When Ni₄N [P4̄3m] is calculated with PBE, the volume per atom is 10.8 Å^3/atom.

When Sr2MgIrO6 [Fm-3m] (-3.6% biaxial strain in the (001) plane) is calculated with PBE (remark: not the ground state), the net spin moment is 0.17 μ_B/atom.

We ran PET-OMAD-S (machine-learned potential) on ZnTaScAs [Pmmn] and found that its volume per atom is 18.2 Å^3/atom.

When MoW₂O₉ [Cmmm] (+1.5% biaxial strain parallel to (100)) is calculated with HSE06@PBE, the computed Eg (direct) is 2.600 eV.

When rock-salt CaS is calculated with PBEsol, the harmonic mean of the directional hole effective masses is 0.487 m_0.

We ran PET-OMAD-S (machine-learned potential) on SiGe₂Sb₄ [P2₁/m] and found that its formation enthalpy is 0.31 eV per atom.

We ran PBE on a 2D slab of BiNiSbTe₄ and found that its formation enthalpy is -0.07 eV per atom.

We ran SevenNet-0 (machine-learned potential) on RuCo2PtSi8 [R3m] (-3% biaxial strain in the (0001) plane) and found that its E_strained − E_unstrained is 8.316 meV atom⁻¹ and its half-trace of the in-plane stress tensor (compression negative) is -3.305 GPa.

We ran PET-OMAD-S (machine-learned potential) on CrB₄ [Immm] (+3% biaxial strain parallel to (010)) and found that its E_strained − E_unstrained is 29.07 meV atom⁻¹ and its half-trace of the in-plane stress tensor (compression negative) is 20.47 GPa.

We ran PET-OMat-S (machine-learned potential) on RuAsN [Pmn2₁] and found that its volume per atom is 12.8 Å^3/atom.

When NiCo₃Si₈ [C2/m] is calculated with PBE, the unit cell dimension a is 12.61 Å, the b lattice parameter is 3.795 Å, the unit-cell parameter c is 6.569 Å, the density is 4.939 g/cc, the mean nearest-neighbor separation is 2.313 Å and the conventional unit cell angle β is 100.1 deg.

When Ti₂Cr₂AgCuS₈ [Imm2] (+3% uniaxial deformation along [100]) is calculated with r2SCAN, the max. atomic spin moment ms is 2.998 μ_B, the E_strained − E_unstrained is 5.123 meV atom⁻¹ and the uniaxial stress (tension positive) is 3.066 GPa.